Task: estimate the r²SCAN result for KCuHf2Se5 (Cmcm).
Answer: modulus of elasticity in shear 16.8 GPa and elastic modulus 41.7 GPa

Task: estimate the r2SCAN+D4 result for chalcostibite CuSbS2.
Answer: modulus of elasticity in shear 31 GPa and elastic modulus 77 GPa

Q: What does r²SCAN give for KPd2 (Fd-3m)?
A: The modulus of elasticity in shear is 34 GPa and the elastic modulus is 89 GPa.

Q: What does r²SCAN give for CaPd5Ge2 (I4/mmm)?
A: The modulus of elasticity in shear is 39 GPa and the elastic modulus is 104 GPa.

Q: What does r2SCAN+U give for orthorhombic Y2Mo3O12 (Pbcn)?
A: The modulus of elasticity in shear is 16 GPa and the elastic modulus is 42 GPa.

Task: estimate the r²SCAN result for alpha-Sr3(PO4)2 (R-3m).
Answer: modulus of elasticity in shear 49 GPa and elastic modulus 127 GPa

Q: What does r²SCAN give for Tb5Sb4Te (Immm)?
A: The modulus of elasticity in shear is 42 GPa and the elastic modulus is 103 GPa.

Task: estimate the r²SCAN result for Ni5GeSi (P4/mmm).
Answer: modulus of elasticity in shear 95 GPa and elastic modulus 246 GPa

Task: estimate the r2SCAN+rVV10 result for BaZn2O3 (Cmc21).
Answer: modulus of elasticity in shear 29 GPa and elastic modulus 81 GPa

Q: What does r2SCAN+rVV10 give for GaZr4N3 (P63/mmc)?
A: The modulus of elasticity in shear is 122 GPa and the elastic modulus is 304 GPa.

Task: estimate the r2SCAN+rVV10 result for Ti3PdZn2 (P4/mmm).
Answer: modulus of elasticity in shear 69 GPa and elastic modulus 176 GPa

Q: What does r2SCAN+rVV10 give for SrRh4Bi12 (Im-3)?
A: The modulus of elasticity in shear is 36 GPa and the elastic modulus is 95 GPa.